rhombohedral Ac2AgS6U (R3) | r2SCAN+rVV10 shifted to the HSE06 gap | long-wavelength limit of the optical refractive index n∞ 2.58 | high-frequency dielectric constant 6.64 | index of refraction n for 589 nm light 2.82 | double refraction at long wavelengths 0.074 | Δn at 589 nm 0.089 | photon energy at which the direct absorption coefficient reaches 1 μm⁻¹ 2.55 eV
orthorhombic yttrium diselenide (Immm) | r2SCAN+SOC | SOC-induced valence-band spin splitting 0.00 meV | valence-band spin-splitting coefficient α 0.00 eV Å | energy separation of the spin-split conduction bands 0.00 meV | spin-splitting coefficient α for conduction electrons 0.00 eV Å